Calculated properties

Compound; Space group; Case; experiment; Method; Remark; Result
CrTaTi₄B₄; P3m1, trigonal; in the Ti₄TaCrC₄ lattice; -; HISS; -; magnetic moment 0.22 μB/atom
SnCoTa; P-62m, hexagonal; -; -; DFT-LDA; -; theoretical bandgap 0.00 eV
MgZn3Hg2Te6; C2; +0.8% biaxial strain in the (001) plane; -; HSE06 hybrid DFT; -; "theoretical smallest direct gap 1.414 eV; strain energy 0.606 meV atom⁻¹; mean in-plane normal stress in the tension-positive convention 0.405 GPa"
Hg2Mg3Se4Te; Imm2; -; -; GGA-PBEsol; doubtful; mh* (harmonic average over directions) 0.199 m_0
Fe₃Mo; Pm-3m, cubic; -; -; GGA-PBEsol; -; "C12 234.9 GPa; C44 192.9 GPa; maximum spin magnetic moment on a single atom 0.657 μ_B; Hill-averaged Poisson ratio 0.301; polycrystalline P-wave velocity 6.843 km/s; polycrystalline shear wave velocity 3.648 km/s"
PtCo2Pd; P3m1; -; -; HSEsol; -; "average DOS within approximately ±0.2 eV of the Fermi level 0.508 states/eV per atom; near-EF spin polarization -49.07 %; maximum spin magnetic moment on a single atom 2.257 μ_B"
In3Ga2As3Sb2; I-4m2; -0.8% uniaxial strain along [100]; -; HSE06 hybrid DFT; -; theoretical smallest direct gap 0.245 eV
Mo₄TaSe₁₀; P1, triclinic; -; -; HSE06+D3(BJ); -; theoretical bandgap 0.00 eV
wurtzite CdS; P63mc; +2% biaxial strain in the (10-10) plane; unstrained CdS (P63mc): electronic permittivity = 5.26, refractive index = 2.6 (at 530 nm); GGA-PBEsol; doubtful; "average high-frequency dielectric constant 6.371; directionally averaged long-wavelength refractive index 2.524"
GaWCl₆; F-43m, cubic; -; -; DFT-LDA; -; average DOS within approximately ±0.2 eV of the Fermi level 0.713 states/eV per atom
Hg₅MgTe₆; P3m1, trigonal; uniaxial strain ε = +1.5% along [11-20]; -; SevenNet-l3i5 (machine-learned potential); -; average volume per atom 36.9 Å³/atom
CuPd₂Hf; P4/mmm, tetragonal; -; -; DFT-LDA; -; "average DOS within approximately ±0.2 eV of the Fermi level 0.894 states/eV per atom; mean Fermi velocity ⟨vF⟩ 2.594 10⁵ m/s"